First-principles data

| formula | symmetry | system | method | remark | result |
|---|---|---|---|---|---|
| SiMe3F adsorbed on bare monoclinic ZrO2(-111) | - | coverage 0.75 per nm², reacted: split into SiC3H9 (on O) and F (on Zr), 1 Si-F bond opened | ωB97M-V//r2SCAN+rVV10 | not checked against measurements; other products may be lower | reactive adsorption energy relative to the gas-phase molecule (negative = exothermic) -2.25 eV |
| the reaction Al(N(CH3)2)2(Cp)* → Al(N(CH3)2)(Cp)* + N(CH3)2* on Al/Cu-terminated η2-CuAl(001) (axes b < c < a) | - | - | harmonic transition-state theory on optB88-vdW//rev-vdW-DF2 | the same calculation in rev-vdW-DF2 missed its lab check on barriers; an adsorbate's ring lies on the surface, and has nearly left its metal | log10 k_fwd (s⁻¹) at 200 °C 6.4; log10 k_fwd (s⁻¹) at 300 °C 8.0; log10 k_fwd (s⁻¹) at 400 °C 9.1 |
| SiMe3(NHSiMe3) adsorbed on bare wurtzite ZnO(10-10) | - | coverage 0.54 per nm², intact | ωB97M-V//r2SCAN+rVV10 | not checked against measurements; at best metastable, as a reacted form is lower in r2SCAN+rVV10 | adsorption energy, negative when adsorption is favourable -1.72 eV |
| Al1 Sc1 | Pm-3m, #221 | Bi diffusion via vacancies, on Al's site, paired with a vacancy of Al | r2SCAN | not checked against measurements | binding energy of the solute–vacancy pair (positive values mean binding) 0.44 eV |
| rutile-phase TiO2 containing 1 Ga in place of Ti and 1 Cl in place of O per 16 formula units | - | lowest arrangement found, stress-free, space group Cm, the ideal rutile cell's axes a ≤ b | PBEsol | not checked against measurements; the rutile cell can't hold a distortion that may lower it; the cell is polar, so this may be a frozen ferroelectric's response; undoped rutile TiO2 comes out much too soft; includes local shifts around the defects | ionic polarization P_ion (nominal charges) 20.5 μC cm⁻² |
| amorphous multicomponent oxide with In, Ga and Zn cations in a mole ratio of 2:1:2 | - | O atom (bonded to 1 In and 3 Zn at 1.96 to 2.19 Å), defect-free, quenched sample 5 | LAK on r2SCAN geometries | such values missed their lab check; a learned potential made the glass | ¹⁷O quadrupole coupling constant (C_Q) -2.93 MHz |
| wurtzite GaN | P63mc | B on Ga's site next to Sc on Ga's site, charge +1, spin 1/2, about Cs symmetry, nucleus: N with 4 Ga at 1.93 to 1.96 Å, 2.98 Å from the atom with the most spin, mean of 2 alike | HSE06 | - | atomic p spin population ρp (PAW sphere) 0.034 electrons |
| amorphous SiO2 with 4.1 OH/nm² | - | band of the O-H stretch of hydrogen-bonded OH bonded to Si (the 3rd highest in wavenumber of 3 such; one mode per cell) at the reacting site after the step O-H* + SiMe3(OEt) → O-SiMe2(OEt)* + CH4, 1.5 nm² cell | rev-vdW-DF2 | not checked against measurements; one small patch, and a learned potential made the glass; the product may have lower forms | IIR per cell (E ⊥ surface) 89 km/mol |